{"compound": "TiNb12In3", "space_group": "Pmmm, no. 47", "method": "r²SCAN", "states at the Fermi level per eV per atom of its element (Ti 3d)": 1.12, "states at the Fermi level per eV per atom of its element (Nb 4d)": 1.30, "states at the Fermi level per eV per atom of its element (In 5s)": 0.031, "states at the Fermi level per eV per atom of its element (In 5p)": 0.35}
{"compound": "LaRh2Ga2", "space_group": "P4/nmm", "method": "r²SCAN", "states at the Fermi level per eV per atom of its element (La 5d)": 0.52, "states at the Fermi level per eV per atom of its element (La 4f)": 0.073, "states at the Fermi level per eV per atom of its element (Rh 4d)": 0.35, "states at the Fermi level per eV per atom of its element (Ga 4s)": 0.052, "states at the Fermi level per eV per atom of its element (Ga 4p)": 0.37}
{"compound": "MgZr2Ga", "space_group": "P4/mmm, no. 123", "method": "r²SCAN", "states at the Fermi level per eV per atom of its element (Zr 4d)": 1.34, "states at the Fermi level per eV per atom of its element (Ga 4s)": 0.006, "states at the Fermi level per eV per atom of its element (Ga 4p)": 0.26}
{"compound": "CaYCu", "space_group": "I4mm", "method": "r²SCAN", "states at the Fermi level per eV per atom of its element (Ca 3d)": 0.55, "states at the Fermi level per eV per atom of its element (Y 4d)": 0.98, "states at the Fermi level per eV per atom of its element (Cu 3d)": 0.091}
{"compound": "Mg2IrZn6", "space_group": "P4_2/mnm, no. 136", "method": "r²SCAN", "states at the Fermi level per eV per atom of its element (Ir 5d)": 0.39, "states at the Fermi level per eV per atom of its element (Zn 3d)": 0.006}
{"compound": "Mn2Pd3Zn", "space_group": "P2/m", "method": "r²SCAN", "states at the Fermi level per eV per atom of its element (Mn 3d)": 0.079, "states at the Fermi level per eV per atom of its element (Pd 4d)": 0.044, "states at the Fermi level per eV per atom of its element (Zn 3d)": 0.002}
{"compound": "Sc4BSeS2", "space_group": "I-4m2, no. 119", "method": "r²SCAN", "states at the Fermi level per eV per atom of its element (Sc 3d)": 0.40, "states at the Fermi level per eV per atom of its element (B 2p)": 0.15, "states at the Fermi level per eV per atom of its element (Se 4p)": 0.033, "states at the Fermi level per eV per atom of its element (S 3p)": 0.037}
{"compound": "Sc5TiAg4", "space_group": "P4/mmm, no. 123", "method": "r²SCAN", "states at the Fermi level per eV per atom of its element (Sc 3d)": 0.86, "states at the Fermi level per eV per atom of its element (Ti 3d)": 0.70, "states at the Fermi level per eV per atom of its element (Ag 4d)": 0.062}
{"compound": "Nb5W4Mn", "space_group": "P4/mmm, no. 123", "method": "r²SCAN", "states at the Fermi level per eV per atom of its element (Nb 4d)": 0.46, "states at the Fermi level per eV per atom of its element (W 5d)": 0.53, "states at the Fermi level per eV per atom of its element (Mn 3d)": 0.81}
{"compound": "KEuSiSe4", "space_group": "P2_1/m, no. 11", "method": "r²SCAN+rVV10", "states at the Fermi level per eV per atom of its element (Eu 5d)": 0.066, "states at the Fermi level per eV per atom of its element (Eu 4f)": 3.29, "states at the Fermi level per eV per atom of its element (Si 3p)": 0.016, "states at the Fermi level per eV per atom of its element (Se 4p)": 0.23}
{"compound": "Zr4CuGe", "space_group": "P4/mcc, no. 124", "method": "r²SCAN", "states at the Fermi level per eV per atom of its element (Zr 4d)": 1.32, "states at the Fermi level per eV per atom of its element (Cu 3d)": 0.16, "states at the Fermi level per eV per atom of its element (Ge 4s)": 0.040, "states at the Fermi level per eV per atom of its element (Ge 4p)": 0.19}
{"compound": "Zr2TiNbO", "space_group": "P4/mmm", "method": "r²SCAN", "states at the Fermi level per eV per atom of its element (Zr 4d)": 0.62, "states at the Fermi level per eV per atom of its element (Ti 3d)": 0.97, "states at the Fermi level per eV per atom of its element (Nb 4d)": 0.97, "states at the Fermi level per eV per atom of its element (O 2p)": 0.021}